DFT results

NiScAlO4 (Imma, orthorhombic) by r2SCAN+U → EFG V_zz (Ni) 0.40 ×10²¹ V/m², Ni quadrupolar asymmetry parameter η_Q 0.53, unsigned quadrupole coupling constant (QCC) of Ni 1.57 MHz, highest ν_NQR(Ni) 0.822 MHz, EFG V_zz (Sc) 1.58 ×10²¹ V/m², Sc quadrupolar asymmetry parameter η_Q 0.80
Sr4AsI5 (C2/m, monoclinic) by r2SCAN+rVV10 → EFG V_zz (As) 0.76 ×10²¹ V/m², As quadrupolar asymmetry parameter η_Q 0.90, unsigned quadrupole coupling constant (QCC) of As 5.74 MHz, highest ν_NQR(As) 3.23 MHz
Zr2TiAuO (P4/mmm) by DFT-r2SCAN → EFG V_zz (Zr) -1.89 ×10²¹ V/m², Zr quadrupolar asymmetry parameter η_Q 0.51, unsigned quadrupole coupling constant (QCC) of Zr 8.02 MHz, highest ν_NQR(Zr) 2.30 MHz, EFG V_zz (Ti) -2.33 ×10²¹ V/m², Ti quadrupolar asymmetry parameter η_Q 0.58
Sr2Zn4Sn3Bi (P-4m2, tetragonal) by DFT-r2SCAN → EFG V_zz (Sr) 1.95 ×10²¹ V/m², Sr quadrupolar asymmetry parameter η_Q 0.33, unsigned quadrupole coupling constant (QCC) of Sr 14.3 MHz, highest ν_NQR(Sr) 2.37 MHz, EFG V_zz (Bi) -46.5 ×10²¹ V/m², Bi quadrupolar asymmetry parameter η_Q 0.00
Ca4MnN4 (P-1) by DFT-r2SCAN → EFG V_zz (Mn) 3.17 ×10²¹ V/m², Mn quadrupolar asymmetry parameter η_Q 0.84, unsigned quadrupole coupling constant (QCC) of Mn 25.3 MHz, highest ν_NQR(Mn) 6.87 MHz
LiAg2GaF6 (P21/c) by DFT-r2SCAN → EFG V_zz (Ga) 0.174 ×10²¹ V/m², Ga quadrupolar asymmetry parameter η_Q 0.85, unsigned quadrupole coupling constant (QCC) of Ga 0.720 MHz, highest ν_NQR(Ga) 0.401 MHz
Hf4IrCu (Cmmm) by DFT-r2SCAN → EFG V_zz (Cu) -4.34 ×10²¹ V/m², Cu quadrupolar asymmetry parameter η_Q 0.07, unsigned quadrupole coupling constant (QCC) of Cu 23.1 MHz, highest ν_NQR(Cu) 11.5 MHz
Ba4Zr3TiO12 (P4/mmm, tetragonal) by DFT-r2SCAN → EFG V_zz (Ti) -7.98 ×10²¹ V/m², Ti quadrupolar asymmetry parameter η_Q 0.00, unsigned quadrupole coupling constant (QCC) of Ti 47.7 MHz, highest ν_NQR(Ti) 10.2 MHz
SrMgRhSn2 (P4/nmm, tetragonal) by DFT-r2SCAN → EFG V_zz (Sr) 3.67 ×10²¹ V/m², Sr quadrupolar asymmetry parameter η_Q 0.00, unsigned quadrupole coupling constant (QCC) of Sr 27.1 MHz, highest ν_NQR(Sr) 4.52 MHz, EFG V_zz (Mg) -0.48 ×10²¹ V/m², Mg quadrupolar asymmetry parameter η_Q 0.00
Cs2KLuCl6 (Fm-3m) by r2SCAN+rVV10 → EFG V_zz (Cs) 0.00 ×10²¹ V/m², EFG V_zz (K) 0.00 ×10²¹ V/m², EFG V_zz (Lu) 0.00 ×10²¹ V/m², EFG V_zz (Cl) 2.92 ×10²¹ V/m², Cl quadrupolar asymmetry parameter η_Q 0.00, unsigned quadrupole coupling constant (QCC) of Cl 5.76 MHz
MgRu2O6 (P42/mnm, tetragonal) by DFT-r2SCAN → EFG V_zz (Mg) -0.185 ×10²¹ V/m², Mg quadrupolar asymmetry parameter η_Q 0.97, unsigned quadrupole coupling constant (QCC) of Mg 0.891 MHz, highest ν_NQR(Mg) 0.237 MHz, EFG V_zz (Ru) -2.84 ×10²¹ V/m², Ru quadrupolar asymmetry parameter η_Q 0.55
NiCu (P-3m1) by DFT-r2SCAN → EFG V_zz (Ni) -1.38 ×10²¹ V/m², Ni quadrupolar asymmetry parameter η_Q 0.00, unsigned quadrupole coupling constant (QCC) of Ni 5.41 MHz, highest ν_NQR(Ni) 2.71 MHz, EFG V_zz (Cu) -0.15 ×10²¹ V/m², Cu quadrupolar asymmetry parameter η_Q 0.00
ZnPdO3 (R-3, rhombohedral) by DFT-r2SCAN → EFG V_zz (Zn) 3.60 ×10²¹ V/m², Zn quadrupolar asymmetry parameter η_Q 0.00, unsigned quadrupole coupling constant (QCC) of Zn 10.6 MHz, highest ν_NQR(Zn) 3.19 MHz, EFG V_zz (O) -11.6 ×10²¹ V/m², O quadrupolar asymmetry parameter η_Q 0.21
YMgRhIn3 (Pmma, orthorhombic) by DFT-r2SCAN → EFG V_zz (Y) -6.04 ×10²¹ V/m², Y quadrupolar asymmetry parameter η_Q 0.68, EFG V_zz (Mg) -2.99 ×10²¹ V/m², Mg quadrupolar asymmetry parameter η_Q 0.00, unsigned quadrupole coupling constant (QCC) of Mg 14.4 MHz, highest ν_NQR(Mg) 4.31 MHz
C12H11N5O2S (P-1) by r2SCAN+rVV10 → EFG V_zz (S) 20.9 ×10²¹ V/m², S quadrupolar asymmetry parameter η_Q 0.73, unsigned quadrupole coupling constant (QCC) of S 35.1 MHz, highest ν_NQR(S) 19.0 MHz
CaRh2GaSn (P4/nmm, tetragonal) by DFT-r2SCAN → EFG V_zz (Ca) 0.35 ×10²¹ V/m², Ca quadrupolar asymmetry parameter η_Q 0.00, unsigned quadrupole coupling constant (QCC) of Ca 0.342 MHz, highest ν_NQR(Ca) 0.073 MHz, EFG V_zz (Ga) -1.41 ×10²¹ V/m², Ga quadrupolar asymmetry parameter η_Q 0.00
Li2WSiN4 (I-4, tetragonal) by DFT-r2SCAN → EFG V_zz (W) -11.7 ×10²¹ V/m², W quadrupolar asymmetry parameter η_Q 0.00, EFG V_zz (Si) -0.43 ×10²¹ V/m², Si quadrupolar asymmetry parameter η_Q 0.00, EFG V_zz (N) 1.34 ×10²¹ V/m², N quadrupolar asymmetry parameter η_Q 0.41
Na3LiNp2S6 (C2/m, monoclinic) by DFT-r2SCAN → EFG V_zz (Li) 0.023 ×10²¹ V/m², Li quadrupolar asymmetry parameter η_Q 0.07, unsigned quadrupole coupling constant (QCC) of Li 0.022 MHz, highest ν_NQR(Li) 0.011 MHz
Y2ZrPd5Al2 (P4/mbm, tetragonal) by DFT-r2SCAN → EFG V_zz (Al) -0.42 ×10²¹ V/m², Al quadrupolar asymmetry parameter η_Q 0.63, unsigned quadrupole coupling constant (QCC) of Al 1.49 MHz, highest ν_NQR(Al) 0.419 MHz
Ag5Pb2O6 (P-31m, trigonal) by DFT-r2SCAN → EFG V_zz (Pb) 4.80 ×10²¹ V/m², Pb quadrupolar asymmetry parameter η_Q 0.00, EFG V_zz (O) -5.05 ×10²¹ V/m², O quadrupolar asymmetry parameter η_Q 0.03, unsigned quadrupole coupling constant (QCC) of O 3.13 MHz, highest ν_NQR(O) 0.937 MHz
Sr2IrC (Immm) by r2SCAN+rVV10 → EFG V_zz (Sr) 5.35 ×10²¹ V/m², Sr quadrupolar asymmetry parameter η_Q 0.58, unsigned quadrupole coupling constant (QCC) of Sr 39.5 MHz, highest ν_NQR(Sr) 6.39 MHz, EFG V_zz (C) -5.32 ×10²¹ V/m², C quadrupolar asymmetry parameter η_Q 0.08
C10H8CdN2O2S2 (P21/c) by r2SCAN+rVV10 → EFG V_zz (O) 25.8 ×10²¹ V/m², O quadrupolar asymmetry parameter η_Q 0.27, unsigned quadrupole coupling constant (QCC) of O 16.0 MHz, highest ν_NQR(O) 4.72 MHz, EFG V_zz (S) 19.8 ×10²¹ V/m², S quadrupolar asymmetry parameter η_Q 0.34
Ti2Cr4Al3C3 (C2/c) by DFT-r2SCAN → EFG V_zz (Ti) 0.73 ×10²¹ V/m², Ti quadrupolar asymmetry parameter η_Q 0.76, unsigned quadrupole coupling constant (QCC) of Ti 4.37 MHz, highest ν_NQR(Ti) 0.879 MHz
Ba2CaWO6 (I4/m, tetragonal) by DFT-r2SCAN → EFG V_zz (Ba) -3.60 ×10²¹ V/m², Ba quadrupolar asymmetry parameter η_Q 0.00, unsigned quadrupole coupling constant (QCC) of Ba 20.6 MHz, highest ν_NQR(Ba) 10.3 MHz, EFG V_zz (Ca) 0.053 ×10²¹ V/m², Ca quadrupolar asymmetry parameter η_Q 0.00
defect chalcopyrite CdIn2Te4 by r2SCAN+rVV10 → EFG V_zz (Cd) -0.58 ×10²¹ V/m², Cd quadrupolar asymmetry parameter η_Q 0.00, EFG V_zz (Te) -24.3 ×10²¹ V/m², Te quadrupolar asymmetry parameter η_Q 0.59
La6RuIr2Pt (R3, rhombohedral) by DFT-r2SCAN → EFG V_zz (Ru) -4.99 ×10²¹ V/m², Ru quadrupolar asymmetry parameter η_Q 0.00, unsigned quadrupole coupling constant (QCC) of Ru 55.5 MHz, highest ν_NQR(Ru) 16.6 MHz
Ca3Cu2O5 (Immm, orthorhombic) by DFT-r2SCAN → EFG V_zz (Cu) 0.99 ×10²¹ V/m², Cu quadrupolar asymmetry parameter η_Q 0.01, unsigned quadrupole coupling constant (QCC) of Cu 5.29 MHz, highest ν_NQR(Cu) 2.65 MHz
Ti2Ta8Ir (C2/m, monoclinic) by DFT-r2SCAN → EFG V_zz (Ti) -1.55 ×10²¹ V/m², Ti quadrupolar asymmetry parameter η_Q 0.54, unsigned quadrupole coupling constant (QCC) of Ti 9.24 MHz, highest ν_NQR(Ti) 1.92 MHz
VMoIr6 (P-6m2, hexagonal) by DFT-r2SCAN → EFG V_zz (V) -1.58 ×10²¹ V/m², V quadrupolar asymmetry parameter η_Q 0.00, unsigned quadrupole coupling constant (QCC) of V 1.99 MHz, highest ν_NQR(V) 0.426 MHz, EFG V_zz (Mo) -2.74 ×10²¹ V/m², Mo quadrupolar asymmetry parameter η_Q 0.00
VCoNiRh (Pmmm, orthorhombic) by DFT-r2SCAN → EFG V_zz (V) 0.67 ×10²¹ V/m², V quadrupolar asymmetry parameter η_Q 0.59, unsigned quadrupole coupling constant (QCC) of V 0.837 MHz, highest ν_NQR(V) 0.173 MHz, EFG V_zz (Co) -2.38 ×10²¹ V/m², Co quadrupolar asymmetry parameter η_Q 0.97
Ba3Zr2S6 (R-3c, rhombohedral) by r2SCAN+rVV10 → EFG V_zz (Ba) 4.77 ×10²¹ V/m², Ba quadrupolar asymmetry parameter η_Q 0.01, unsigned quadrupole coupling constant (QCC) of Ba 27.2 MHz, highest ν_NQR(Ba) 13.6 MHz, EFG V_zz (S) -1.99 ×10²¹ V/m², S quadrupolar asymmetry parameter η_Q 0.54
Na2Nb2MoS6 (R32, rhombohedral) by DFT-r2SCAN → EFG V_zz (Na) -0.91 ×10²¹ V/m², Na quadrupolar asymmetry parameter η_Q 0.00, unsigned quadrupole coupling constant (QCC) of Na 2.29 MHz, highest ν_NQR(Na) 1.14 MHz, EFG V_zz (Nb) -5.04 ×10²¹ V/m², Nb quadrupolar asymmetry parameter η_Q 0.00